First-principles data

## baddeleyite-type HfO2, H–F defect pair (H_i–F_O), charge -1, spin 1/2, on the O site with 3 Hf at a mean 2.08 Å, about C1 symmetry, nucleus: Hf with 6 O at 2.10 to 2.20 Å and 1 F at 2.19 Å, with the most spin
r2SCAN on HSE06 geometries results
remark: hardly checked against measurements for such a metal; this charge is never the stable one; the orbital term is left out, and may be large; the isotropic part lacks core polarization
isotropic hyperfine coupling constant of ¹⁷⁷Hf: -14.4 MHz
¹⁷⁷Hf anisotropic hyperfine parameter b (A∥ = a + 2b): 5.34 MHz